Computed values

Task: estimate the HSE06 result for C interstitial near the interface of SiO2 on both c-plane faces of 4H-SiC (model no. 3) (4.8 Å from interface 1 on the amorphous SiO2 side, Si face (0001) of 4H-SiC, q = +2: 1 O + 1 Si bonds, q = -2: 1 O + 2 Si bonds) (remark: one site in one model; one charge is only metastable; a lower electronic state wasn't relaxed; includes a wider rearrangement of the stack; not converged with the cell's size; its depth differs with its charge; this method missed its lab check).
Answer: trap energy ET − EV for the -1/-2 transition, with EV of 4H-SiC 4.05 eV, (-1/-2) level below EC of 4H-SiC -0.91 eV, -1/-2 trap level above the valence band edge of amorphous SiO2 6.71 eV and separation between the amorphous SiO2 conduction-band edge and the -1/-2 trap level, EC − Et 0.77 eV